We ran r2SCAN+U on AsBiMn2O6 (No. 62) and found that its maximum sphere-projected spin moment is 4.17 μ_B, its average spin splitting in the highest 1 eV of occupied states is 0.002 eV, its average spin splitting within 1 eV above the conduction band minimum is 0.012 eV and its ΔE (lowest non-altermagnetic order minus lowest altermagnetic order) is 1.0 meV per magnetic atom. When C8H24Ge4MnN2S10 (No. 82) is calculated with r2SCAN+rVV10, the maximum sphere-projected spin moment is 4.21 μ_B. We ran r2SCAN+U on BaNi3O14P4 (No. 14) and found that its maximum sphere-projected spin moment is 1.74 μ_B, its average spin splitting in the highest 1 eV of occupied states is 0.016 eV, its average spin splitting within 1 eV above the conduction band minimum is 0.002 eV and its ΔE (lowest non-altermagnetic order minus lowest altermagnetic order) is 0.7 meV per magnetic atom. We ran r2SCAN on Co2Ti3Zn (No. 123) and found that its maximum sphere-projected spin moment is 1.44 μ_B. When Al5Fe4Zn (No. 47) is calculated with r2SCAN, the maximum sphere-projected spin moment is 2.24 μ_B. When Cm(CN2)F (Cmcm) is calculated with r2SCAN, the maximum sphere-projected spin moment is 6.54 μ_B. When F8Ni2Pt (No. 12) is calculated with r2SCAN+U, the maximum sphere-projected spin moment is 1.73 μ_B. When CoO8P2Sb (No. 2) is calculated with r2SCAN+U, the maximum sphere-projected spin moment is 2.57 μ_B. We ran r2SCAN+U on CrF4Tl (No. 15) and found that its maximum sphere-projected spin moment is 2.37 μ_B, its average spin splitting in the highest 1 eV of occupied states is 0.040 eV, its average spin splitting within 1 eV above the conduction band minimum is 0.023 eV and its ΔE (lowest non-altermagnetic order minus lowest altermagnetic order) is 0.0 meV per magnetic atom. We ran r2SCAN+U+rVV10 on Ca3I8Mn (No. 166) and found that its maximum sphere-projected spin moment is 4.66 μ_B. When Mn4Nb2O9 (No. 165) is calculated with r2SCAN+U, the maximum sphere-projected spin moment is 4.20 μ_B and the ΔE (lowest non-altermagnetic order minus lowest altermagnetic order) is -3.4 meV per magnetic atom. In the lab, Mn4Nb2O9 (P-3c1) shows an ordered moment of 5 μB (for Mn, approximate, neutron diffraction). When In2NiO6Ti (No. 146) is calculated with r2SCAN+U, the maximum sphere-projected spin moment is 1.69 μ_B.